Computed values

Crystal  Symmetry  Case  Functional  Remark  Isotropic hyperfine constant a(²⁹Si) [MHz]  Anisotropic HF interaction constant b for ²⁹Si (defined by A∥ = a + 2b) [MHz]
3C-SiC  F-43m  Ir on Si's site, 3C polytype, charge 0, spin 1/2, about Cs symmetry, nucleus: Si with 4 C at 1.88 to 1.91 Å, 3.1 Å from the atom with the most spin  DD-PBE0 on HSE06 geometries  probably depends on the cell's size; the isotropic part lacks core polarization  -7.77  -0.68
diamond cubic Si  Fd-3m  B on Si's site next to Te on Si's site, charge 0, spin 1/2, about Cs symmetry, nucleus: Si with 4 Si at 2.36 Å, 5.8 Å from the atom with the most spin, mean of 2 alike  DD-PBE0 on HSE06 geometries  the cell is far too small for this state; sensitive to the k-mesh; the isotropic part lacks core polarization  -20.3  -0.28